amorphous SiO2 surface with an OH density of 4.1 nm⁻², reaction Ru(dmbd)(CO)3 → Ru(dmbd)(CO)2* + CO (Ru(dmbd)(CO)3 = tricarbonyl(2,3-dimethylbutadiene)ruthenium) at a full inhibitor layer of bis(dimethylamino)dimethylsilane (bound by SiMe2(NMe2)2 + H* → SiC4H12N* + C2H7N; 2.1 per nm²), cell footprint 1.45 nm²; r2SCAN+rVV10 (remark: one patch of a glass that a learned potential made; the slab has a lower form); transition-state Bader charge of the reacting O atom: -1.45 e; transition-state Bader charge of the reacting Ru atom: 0.85 e; transition-state Bader charge of the reacting C atom: 1.16 e